Calculated properties

According to HSE06 + Boltzmann transport with a constant mean free path, BaIrIn4 (Pmma, no. 51) (crystal structure from r²SCAN, cell edges b, c, a in order of increasing length) (remark: the same calculation in r2SCAN missed its lab check) has an ordinary Hall coefficient R0 at 295 K in a weak field parallel to a (negative for electron-like carriers) of 7.78 ×10⁻¹⁰ m³/C, an ordinary Hall coefficient for B ∥ b and ωcτ ≪ 1 at 295 K (RH < 0 for electrons) of 14.4 ×10⁻¹⁰ m³/C, an ordinary Hall resistivity per unit field ρH/B at 295 K for weak B along c (negative for electron-like conduction) of 9.52 ×10⁻¹⁰ m³/C and an ordinary ⟨RH⟩ (295 K, B → 0, orientation average) of 10.6 ×10⁻¹⁰ m³/C.
According to HSE06 + Boltzmann transport with a constant mean free path, AlB2-type TiB2 (geometry optimized at the r²SCAN level) (remark: the same calculation in r2SCAN missed its lab check) has an ordinary Hall coefficient R0 at 295 K in a weak field parallel to a (negative for electron-like carriers) of -20.6 ×10⁻¹⁰ m³/C, an ordinary Hall resistivity per unit field ρH/B at 295 K for weak B along c (negative for electron-like conduction) of -13.8 ×10⁻¹⁰ m³/C and an ordinary ⟨RH⟩ (295 K, B → 0, orientation average) of -18.3 ×10⁻¹⁰ m³/C.
According to r2SCAN + Boltzmann transport with a constant mean free path, YCoGe2 (Cmcm) (r2SCAN structure, axes c < a < b) (remark: this method missed its lab check; so anisotropic that a polycrystal's value can lie far from the mean) has an ordinary Hall coefficient R0 at 295 K in a weak field parallel to a (negative for electron-like carriers) of 3.13 ×10⁻¹⁰ m³/C, an ordinary Hall coefficient for B ∥ b and ωcτ ≪ 1 at 295 K (RH < 0 for electrons) of 0.408 ×10⁻¹⁰ m³/C, an ordinary Hall resistivity per unit field ρH/B at 295 K for weak B along c (negative for electron-like conduction) of 1.59 ×10⁻¹⁰ m³/C and an ordinary ⟨RH⟩ (295 K, B → 0, orientation average) of 1.71 ×10⁻¹⁰ m³/C.
According to LAK + Boltzmann transport with a constant mean free path, ScPt2In (Fm-3m, no. 225) (geometry optimized at the r²SCAN level) (remark: the same calculation in r2SCAN missed its lab check; the lattice has imaginary phonons at 295 K in one or more functionals) has a weak-field ordinary Hall coefficient at 295 K of 0.304 ×10⁻¹⁰ m³/C.
According to r2SCAN + Boltzmann transport with a constant mean free path, Pd5Pb3 (C2/c, no. 15) (r2SCAN-optimized geometry, lattice parameters a > b > c) (remark: this method missed its lab check; the bands' parts of the mean Hall coefficient nearly cancel, so unequal scattering could change even its sign) has an ordinary ⟨RH⟩ (295 K, B → 0, orientation average) of -0.035 ×10⁻¹⁰ m³/C.
At the LAK + Boltzmann transport with a constant mean free path level, Nb3Ni2Si (Fd-3m, no. 227) (geometry optimized at the r²SCAN level) (remark: the same calculation in r2SCAN missed its lab check; may not be converged) shows a weak-field ordinary Hall coefficient at 295 K of -6.37 ×10⁻¹⁰ m³/C.
According to LAK + Boltzmann transport with a constant mean free path, Lu2Ni2In (P4/mbm, no. 127) (geometry optimized at the r²SCAN level) (remark: the same calculation in r2SCAN missed its lab check) has an ordinary Hall coefficient R0 at 295 K in a weak field parallel to a (negative for electron-like carriers) of -0.985 ×10⁻¹⁰ m³/C, an ordinary Hall resistivity per unit field ρH/B at 295 K for weak B along c (negative for electron-like conduction) of 0.264 ×10⁻¹⁰ m³/C and an ordinary ⟨RH⟩ (295 K, B → 0, orientation average) of -0.568 ×10⁻¹⁰ m³/C.
At the PBEsol + Boltzmann transport with a constant mean free path level, CaRh2Si2 (I4/mmm, no. 139) (geometry optimized at the r²SCAN level) (remark: the same calculation in r2SCAN missed its lab check; the mean Hall coefficient's sign depends on the scattering that is assumed) shows an ordinary Hall coefficient R0 at 295 K in a weak field parallel to a (negative for electron-like carriers) of 1.87 ×10⁻¹⁰ m³/C, an ordinary Hall resistivity per unit field ρH/B at 295 K for weak B along c (negative for electron-like conduction) of -5.17 ×10⁻¹⁰ m³/C and an ordinary ⟨RH⟩ (295 K, B → 0, orientation average) of -0.476 ×10⁻¹⁰ m³/C.
At the PBEsol + Boltzmann transport with a constant mean free path level, TiOsP (P-62m) (r2SCAN structure) (remark: the same calculation in r2SCAN missed its lab check; a component's sign depends on the scattering that is assumed; so anisotropic that a polycrystal's value can lie far from the mean) shows an ordinary Hall coefficient R0 at 295 K in a weak field parallel to a (negative for electron-like carriers) of 0.461 ×10⁻¹⁰ m³/C, an ordinary Hall resistivity per unit field ρH/B at 295 K for weak B along c (negative for electron-like conduction) of 9.54 ×10⁻¹⁰ m³/C and an ordinary ⟨RH⟩ (295 K, B → 0, orientation average) of 3.48 ×10⁻¹⁰ m³/C.
According to HSE06 + Boltzmann transport with a constant relaxation time, ScNiP (Pnma) (r2SCAN structure, axes b < a < c) (remark: the same calculation in r2SCAN missed its lab check on Hall coefficients for a constant mean free path; its Fermi surface is small, so slight doping could change this greatly; this method found a gap on its coarse mesh, which may be false; the mean Hall coefficient's sign depends on the scattering that is assumed; so anisotropic that a polycrystal's value can lie far from the mean) has an ordinary Hall coefficient R0 at 295 K in a weak field parallel to a (negative for electron-like carriers) of -681 ×10⁻¹⁰ m³/C, an ordinary Hall coefficient for B ∥ b and ωcτ ≪ 1 at 295 K (RH < 0 for electrons) of 325 ×10⁻¹⁰ m³/C, an ordinary Hall resistivity per unit field ρH/B at 295 K for weak B along c (negative for electron-like conduction) of 1180 ×10⁻¹⁰ m³/C and an ordinary ⟨RH⟩ (295 K, B → 0, orientation average) of 275 ×10⁻¹⁰ m³/C.
At the r2SCAN + spin-orbit coupling + Boltzmann transport with a constant mean free path level, PtGe2 (Pnnm, no. 58) (r2SCAN-relaxed structure, c < a < b) (remark: the same calculation in r2SCAN missed its lab check) shows an ordinary Hall coefficient R0 at 295 K in a weak field parallel to a (negative for electron-like carriers) of 10.7 ×10⁻¹⁰ m³/C, an ordinary Hall coefficient for B ∥ b and ωcτ ≪ 1 at 295 K (RH < 0 for electrons) of 3.65 ×10⁻¹⁰ m³/C, an ordinary Hall resistivity per unit field ρH/B at 295 K for weak B along c (negative for electron-like conduction) of 6.08 ×10⁻¹⁰ m³/C and an ordinary ⟨RH⟩ (295 K, B → 0, orientation average) of 6.82 ×10⁻¹⁰ m³/C.
At the HSE06 + Boltzmann transport with a constant mean free path level, Lu2Au (Pnma, no. 62) (at the r2SCAN equilibrium geometry, lattice constants ordered b < a < c) (remark: the same calculation in r2SCAN missed its lab check; the mean Hall coefficient's sign depends on the scattering that is assumed) shows an ordinary Hall coefficient R0 at 295 K in a weak field parallel to a (negative for electron-like carriers) of 8.54 ×10⁻¹⁰ m³/C, an ordinary Hall coefficient for B ∥ b and ωcτ ≪ 1 at 295 K (RH < 0 for electrons) of -26.0 ×10⁻¹⁰ m³/C, an ordinary Hall resistivity per unit field ρH/B at 295 K for weak B along c (negative for electron-like conduction) of 10.0 ×10⁻¹⁰ m³/C and an ordinary ⟨RH⟩ (295 K, B → 0, orientation average) of -2.47 ×10⁻¹⁰ m³/C.
At the r2SCAN + Boltzmann transport with a constant relaxation time level, LuPtAs (P63/mmc) (r2SCAN structure) (remark: this method missed its lab check on Hall coefficients for a constant mean free path; so anisotropic that a polycrystal's value can lie far from the mean) shows an ordinary Hall coefficient R0 at 295 K in a weak field parallel to a (negative for electron-like carriers) of -3.93 ×10⁻¹⁰ m³/C, an ordinary Hall resistivity per unit field ρH/B at 295 K for weak B along c (negative for electron-like conduction) of 24.7 ×10⁻¹⁰ m³/C and an ordinary ⟨RH⟩ (295 K, B → 0, orientation average) of 5.61 ×10⁻¹⁰ m³/C.
At the LAK + Boltzmann transport with a constant mean free path level, CaNiGa2 (Cmcm, no. 63) (structure optimized with r2SCAN, axes chosen so that b > c > a) (remark: the same calculation in r2SCAN missed its lab check) shows an ordinary Hall coefficient R0 at 295 K in a weak field parallel to a (negative for electron-like carriers) of -0.290 ×10⁻¹⁰ m³/C, an ordinary Hall coefficient for B ∥ b and ωcτ ≪ 1 at 295 K (RH < 0 for electrons) of 2.78 ×10⁻¹⁰ m³/C, an ordinary Hall resistivity per unit field ρH/B at 295 K for weak B along c (negative for electron-like conduction) of -1.23 ×10⁻¹⁰ m³/C and an ordinary ⟨RH⟩ (295 K, B → 0, orientation average) of 0.420 ×10⁻¹⁰ m³/C.
According to HSE06 + Boltzmann transport with a constant mean free path, LaRh2Si2 (I4/mmm) (r2SCAN structure) (remark: the same calculation in r2SCAN missed its lab check; a component's sign depends on the scattering that is assumed) has an ordinary Hall coefficient R0 at 295 K in a weak field parallel to a (negative for electron-like carriers) of 4.07 ×10⁻¹⁰ m³/C, an ordinary Hall resistivity per unit field ρH/B at 295 K for weak B along c (negative for electron-like conduction) of -3.87 ×10⁻¹⁰ m³/C and an ordinary ⟨RH⟩ (295 K, B → 0, orientation average) of 1.43 ×10⁻¹⁰ m³/C.
At the HSE06 + Boltzmann transport with a constant relaxation time level, LuB12 (Fm-3m, no. 225) (geometry optimized at the r²SCAN level) (remark: the same calculation in r2SCAN missed its lab check on Hall coefficients for a constant mean free path) shows a weak-field ordinary Hall coefficient at 295 K of -4.47 ×10⁻¹⁰ m³/C.
According to LAK + Boltzmann transport with a constant relaxation time, Ag2ScAl (Fm-3m, no. 225) (geometry optimized at the r²SCAN level) (remark: the same calculation in r2SCAN missed its lab check on Hall coefficients for a constant mean free path) has a weak-field ordinary Hall coefficient at 295 K of 0.032 ×10⁻¹⁰ m³/C.
According to r2SCAN + spin-orbit coupling + Boltzmann transport with a constant mean free path, La3In4Ge (I4/mcm, no. 140) (geometry optimized at the r²SCAN level) (remark: the same calculation in r2SCAN missed its lab check; the mean Hall coefficient's sign depends on the scattering that is assumed) has an ordinary Hall coefficient R0 at 295 K in a weak field parallel to a (negative for electron-like carriers) of -1.29 ×10⁻¹⁰ m³/C, an ordinary Hall resistivity per unit field ρH/B at 295 K for weak B along c (negative for electron-like conduction) of 5.37 ×10⁻¹⁰ m³/C and an ordinary ⟨RH⟩ (295 K, B → 0, orientation average) of 0.931 ×10⁻¹⁰ m³/C.
At the LAK + Boltzmann transport with a constant relaxation time level, SrNiGe2 (Cmcm) (r2SCAN structure, axes c < a < b) (remark: the same calculation in r2SCAN missed its lab check on Hall coefficients for a constant mean free path; a component's sign depends on the scattering that is assumed; so anisotropic that a polycrystal's value can lie far from the mean) shows an ordinary Hall coefficient R0 at 295 K in a weak field parallel to a (negative for electron-like carriers) of 3.12 ×10⁻¹⁰ m³/C, an ordinary Hall coefficient for B ∥ b and ωcτ ≪ 1 at 295 K (RH < 0 for electrons) of 0.757 ×10⁻¹⁰ m³/C, an ordinary Hall resistivity per unit field ρH/B at 295 K for weak B along c (negative for electron-like conduction) of -0.109 ×10⁻¹⁰ m³/C and an ordinary ⟨RH⟩ (295 K, B → 0, orientation average) of 1.26 ×10⁻¹⁰ m³/C.
At the r2SCAN + Boltzmann transport with a constant mean free path level, TaRuTe4 (Pmn21, no. 31) (structure optimized with r2SCAN, axes chosen so that c > b > a) (remark: this method missed its lab check; without dispersion, so weakly bound layers or chains may lie too far apart; a component's sign depends on the scattering that is assumed; so anisotropic that a polycrystal's value can lie far from the mean) shows an ordinary Hall coefficient R0 at 295 K in a weak field parallel to a (negative for electron-like carriers) of 46.2 ×10⁻¹⁰ m³/C, an ordinary Hall coefficient for B ∥ b and ωcτ ≪ 1 at 295 K (RH < 0 for electrons) of 10.1 ×10⁻¹⁰ m³/C, an ordinary Hall resistivity per unit field ρH/B at 295 K for weak B along c (negative for electron-like conduction) of -1.62 ×10⁻¹⁰ m³/C and an ordinary ⟨RH⟩ (295 K, B → 0, orientation average) of 18.3 ×10⁻¹⁰ m³/C.
According to PBEsol + Boltzmann transport with a constant mean free path, PdBe12 (I4/mmm, no. 139) (geometry optimized at the r²SCAN level) (remark: the same calculation in r2SCAN missed its lab check; a component's sign depends on the scattering that is assumed) has an ordinary Hall coefficient R0 at 295 K in a weak field parallel to a (negative for electron-like carriers) of 4.36 ×10⁻¹⁰ m³/C, an ordinary Hall resistivity per unit field ρH/B at 295 K for weak B along c (negative for electron-like conduction) of 1.06 ×10⁻¹⁰ m³/C and an ordinary ⟨RH⟩ (295 K, B → 0, orientation average) of 3.26 ×10⁻¹⁰ m³/C.
According to HSE06 + Boltzmann transport with a constant relaxation time, YPtIn (P-62m) (r2SCAN structure) (remark: the same calculation in r2SCAN missed its lab check on Hall coefficients for a constant mean free path; so anisotropic that a polycrystal's value can lie far from the mean) has an ordinary Hall coefficient R0 at 295 K in a weak field parallel to a (negative for electron-like carriers) of 2.26 ×10⁻¹⁰ m³/C, an ordinary Hall resistivity per unit field ρH/B at 295 K for weak B along c (negative for electron-like conduction) of 14.9 ×10⁻¹⁰ m³/C and an ordinary ⟨RH⟩ (295 K, B → 0, orientation average) of 6.49 ×10⁻¹⁰ m³/C.
According to PBEsol + Boltzmann transport with a constant relaxation time, A15 Nb3Rh (geometry optimized at the r²SCAN level) (remark: the same calculation in r2SCAN missed its lab check on Hall coefficients for a constant mean free path) has a weak-field ordinary Hall coefficient at 295 K of -0.098 ×10⁻¹⁰ m³/C.
At the HSE06 + Boltzmann transport with a constant mean free path level, Y3Pd2 (R-3, no. 148) (geometry optimized at the r²SCAN level) (remark: the same calculation in r2SCAN missed its lab check; a lower, magnetic state may exist) shows an ordinary Hall coefficient R0 at 295 K in a weak field parallel to a (negative for electron-like carriers) of -0.286 ×10⁻¹⁰ m³/C, an ordinary Hall resistivity per unit field ρH/B at 295 K for weak B along c (negative for electron-like conduction) of -1.58 ×10⁻¹⁰ m³/C and an ordinary ⟨RH⟩ (295 K, B → 0, orientation average) of -0.717 ×10⁻¹⁰ m³/C.
At the r2SCAN + Boltzmann transport with a constant mean free path level, delta-Ga (R-3m, no. 166) (geometry optimized at the r²SCAN level) (remark: this method missed its lab check; the mean Hall coefficient's sign depends on the scattering that is assumed; the bands' parts of the mean Hall coefficient nearly cancel, so unequal scattering could change even its sign) shows an ordinary Hall coefficient R0 at 295 K in a weak field parallel to a (negative for electron-like carriers) of -0.347 ×10⁻¹⁰ m³/C, an ordinary Hall resistivity per unit field ρH/B at 295 K for weak B along c (negative for electron-like conduction) of -0.857 ×10⁻¹⁰ m³/C and an ordinary ⟨RH⟩ (295 K, B → 0, orientation average) of -0.517 ×10⁻¹⁰ m³/C.
At the r2SCAN + spin-orbit coupling + Boltzmann transport with a constant relaxation time level, SrNb4O6 (P4/mmm) (r2SCAN structure) (remark: the same calculation in r2SCAN missed its lab check on Hall coefficients for a constant mean free path; the mean Hall coefficient's sign depends on the scattering that is assumed; so anisotropic that a polycrystal's value can lie far from the mean; numerically unsure, as it hardly conducts in one direction) shows an ordinary Hall coefficient R0 at 295 K in a weak field parallel to a (negative for electron-like carriers) of 0.347 ×10⁻¹⁰ m³/C, an ordinary Hall resistivity per unit field ρH/B at 295 K for weak B along c (negative for electron-like conduction) of -2.59 ×10⁻¹⁰ m³/C and an ordinary ⟨RH⟩ (295 K, B → 0, orientation average) of -0.631 ×10⁻¹⁰ m³/C.
According to r2SCAN + Boltzmann transport with a constant relaxation time, Ca5Pt3 (I4/mcm, no. 140) (geometry optimized at the r²SCAN level) (remark: this method missed its lab check on Hall coefficients for a constant mean free path) has an ordinary Hall coefficient R0 at 295 K in a weak field parallel to a (negative for electron-like carriers) of 2.81 ×10⁻¹⁰ m³/C, an ordinary Hall resistivity per unit field ρH/B at 295 K for weak B along c (negative for electron-like conduction) of 2.49 ×10⁻¹⁰ m³/C and an ordinary ⟨RH⟩ (295 K, B → 0, orientation average) of 2.70 ×10⁻¹⁰ m³/C.
According to r2SCAN + spin-orbit coupling + Boltzmann transport with a constant mean free path, La3Ni3Zn (Cmcm, no. 63) (structure optimized with r2SCAN, axes chosen so that c > b > a) (remark: the same calculation in r2SCAN missed its lab check; a component's sign depends on the scattering that is assumed) has an ordinary Hall coefficient R0 at 295 K in a weak field parallel to a (negative for electron-like carriers) of -7.50 ×10⁻¹⁰ m³/C, an ordinary Hall coefficient for B ∥ b and ωcτ ≪ 1 at 295 K (RH < 0 for electrons) of 0.697 ×10⁻¹⁰ m³/C, an ordinary Hall resistivity per unit field ρH/B at 295 K for weak B along c (negative for electron-like conduction) of -1.14 ×10⁻¹⁰ m³/C and an ordinary ⟨RH⟩ (295 K, B → 0, orientation average) of -2.65 ×10⁻¹⁰ m³/C.
According to HSE06 + Boltzmann transport with a constant mean free path, HfRhSn (P-62m, no. 189) (geometry optimized at the r²SCAN level) (remark: the same calculation in r2SCAN missed its lab check; so anisotropic that a polycrystal's value can lie far from the mean; numerically unsure, as it hardly conducts in one direction) has an ordinary Hall coefficient R0 at 295 K in a weak field parallel to a (negative for electron-like carriers) of 1.74 ×10⁻¹⁰ m³/C, an ordinary Hall resistivity per unit field ρH/B at 295 K for weak B along c (negative for electron-like conduction) of -121 ×10⁻¹⁰ m³/C and an ordinary ⟨RH⟩ (295 K, B → 0, orientation average) of -39.1 ×10⁻¹⁰ m³/C.
According to PBEsol + Boltzmann transport with a constant mean free path, SrPdTl2 (Cmcm, no. 63) (structure optimized with r2SCAN, axes chosen so that b > c > a) (remark: the same calculation in r2SCAN missed its lab check; a component's sign depends on the scattering that is assumed) has an ordinary Hall coefficient R0 at 295 K in a weak field parallel to a (negative for electron-like carriers) of -2.31 ×10⁻¹⁰ m³/C, an ordinary Hall coefficient for B ∥ b and ωcτ ≪ 1 at 295 K (RH < 0 for electrons) of -0.561 ×10⁻¹⁰ m³/C, an ordinary Hall resistivity per unit field ρH/B at 295 K for weak B along c (negative for electron-like conduction) of -1.67 ×10⁻¹⁰ m³/C and an ordinary ⟨RH⟩ (295 K, B → 0, orientation average) of -1.51 ×10⁻¹⁰ m³/C.
At the r2SCAN + spin-orbit coupling + Boltzmann transport with a constant mean free path level, heazlewoodite-type Ni3Se2 (geometry optimized at the r²SCAN level) (remark: the same calculation in r2SCAN missed its lab check) shows an ordinary Hall coefficient R0 at 295 K in a weak field parallel to a (negative for electron-like carriers) of -1.05 ×10⁻¹⁰ m³/C, an ordinary Hall resistivity per unit field ρH/B at 295 K for weak B along c (negative for electron-like conduction) of -1.30 ×10⁻¹⁰ m³/C and an ordinary ⟨RH⟩ (295 K, B → 0, orientation average) of -1.13 ×10⁻¹⁰ m³/C.
According to r2SCAN + spin-orbit coupling + Boltzmann transport with a constant mean free path, Zr2NiP (P21/m, no. 11) (at the r2SCAN equilibrium geometry, lattice constants ordered b < a < c) (remark: the same calculation in r2SCAN missed its lab check; so anisotropic that a polycrystal's value can lie far from the mean) has an ordinary ⟨RH⟩ (295 K, B → 0, orientation average) of 0.200 ×10⁻¹⁰ m³/C.